Simulation summary

compound  space group  case  method  result
Li$_3$MoO$_3$F$_3$  R3, No. 146  -1% biaxial strain in the (0001) plane  r2SCAN+SOC  E(ε) − E(0) 0.978 meV atom⁻¹; average in-plane normal stress (+ tensile, − compressive) -1.569 GPa
3C-aluminum nitride  -  +1.2% shear strain between [001] and [110]  r2SCAN  E(ε) − E(0) 0.921 meV atom⁻¹; shear stress τ 2.359 GPa
ordered Mg$_{0.5}$Zn$_{0.5}$S$_{0.75}$Te$_{0.25}$  R3m, No. 160  +1.5% biaxial strain in the (0001) plane  r2SCAN  E(ε) − E(0) 3.579 meV atom⁻¹; average in-plane normal stress (+ tensile, − compressive) 1.595 GPa
YLuV$_2$Se$_8$  I$\bar{4}$, No. 82  +1.5% biaxial strain in the (001) plane  PBEsol  E(ε) − E(0) 3.071 meV atom⁻¹; average in-plane normal stress (+ tensile, − compressive) 1.362 GPa
Cd$_2$Zn$_4$SeS$_5$  P1, No. 1  +1% uniaxial strain along [001]  PBEsol+D3  E(ε) − E(0) 0.453 meV atom⁻¹; uniaxial stress (tension positive) 0.711 GPa
Cu$_2$AlBS$_4$  I$\bar{4}$, No. 82  +1.6% biaxial strain in the (001) plane  SevenNet-0 (machine-learned potential)  E(ε) − E(0) 2.719 meV atom⁻¹; average in-plane normal stress (+ tensile, − compressive) 1.630 GPa
LiTiRhPb  F$\bar{4}$3m, No. 216  +0.5% uniaxial strain along [001]  PBEsol  E(ε) − E(0) 0.103 meV atom⁻¹; uniaxial stress (tension positive) 0.418 GPa
ordered Rb$_{0.5}$K$_{0.5}$SbS$_2$  C2, No. 5  +0.8% biaxial strain in the (001) plane  r2SCAN+SOC  E(ε) − E(0) 0.389 meV atom⁻¹; average in-plane normal stress (+ tensile, − compressive) 0.244 GPa
Y$_2$Sc$_2$AlN$_5$  R3m, No. 160  -2% uniaxial strain along [1-100]  r2SCAN  E(ε) − E(0) 4.517 meV atom⁻¹; uniaxial stress (tension positive) -6.140 GPa
LaRh$_2$B$_2$O  I4/mmm, No. 139  +1.5% shear strain between [110] and [001]  PET-MAD-S 1.6 (machine-learned potential)  E(ε) − E(0) 0.711 meV atom⁻¹; shear stress τ 1.226 GPa
AgCuHgSnS$_4$  I$\bar{4}$, No. 82  +0.5% biaxial strain in the (100) plane  r2SCAN+D3(BJ)  E(ε) − E(0) 0.180 meV atom⁻¹; average in-plane normal stress (+ tensile, − compressive) 0.254 GPa
Ca$_3$PbF$_8$  Pm$\bar{3}$m, No. 221  +0.8% biaxial strain in the (001) plane  PBEsol  E(ε) − E(0) 0.917 meV atom⁻¹; average in-plane normal stress (+ tensile, − compressive) 1.278 GPa